Computed values

SOGGA gives a (10-10)-oriented YPt2Sn surface in P6_3/mmc (11.7 Å thin film) a DOS within ~0.2 eV of EF of 0.498 states/eV per atom. HSE03 predicts that a (100)-oriented CrP2 surface in C2/m (14.1 Å thin film) has a DOS within ~0.2 eV of EF of 0.230 states/eV per atom. r2SCAN meta-GGA gives a (11-20)-oriented ZrTiC2 surface in R-3m (8.0 Å thin film) a DOS within ~0.2 eV of EF of 0.372 states/eV per atom. GAM gives a (101)-oriented CeCoSb2 surface in P4/nmm (11.8 Å thin film) (remark: doubtful) a DOS within ~0.2 eV of EF of 1.879 states/eV per atom, a spin polarization near the Fermi level of 34.22 % and a highest spin magnetic moment among all atomic sites of 1.200 μ_B. MGGAC gives a (100)-oriented ZrIrPtZn surface in I-4m2 (10.2 Å thin film) a DOS within ~0.2 eV of EF of 0.579 states/eV per atom. r2SCAN meta-GGA gives a (001)-oriented MoAl surface in Fd-3m (6.2 Å thin film) a DOS within ~0.2 eV of EF of 0.564 states/eV per atom. HSE06 hybrid DFT gives a (100)-oriented Au6AgIn2 surface in P4_2/mnm (8.9 Å thin film) a DOS within ~0.2 eV of EF of 0.267 states/eV per atom. r2SCAN meta-GGA gives MoNi5 in Cmmm a DOS within ~0.2 eV of EF of 0.877 states/eV per atom. vdW-DF-C09 predicts that Rh3Sn4 in R-3m has a DOS within ~0.2 eV of EF of 0.446 states/eV per atom. r2SCAN meta-GGA predicts that VPt2S4Te2 in C2/m (remark: doubtful) has a DOS within ~0.2 eV of EF of 0.294 states/eV per atom and a spin polarization near the Fermi level of 61.47 %. r2SCAN+D3(BJ)+SOC predicts that the (11-20) surface of SnGe3C2 in P3m1 (7.2 Å film) has a DOS within ~0.2 eV of EF of 0.280 states/eV per atom. HISS gives a (10-10)-oriented ZrAuIn surface in P-62m (18.7 Å thin film) a DOS within ~0.2 eV of EF of 0.412 states/eV per atom.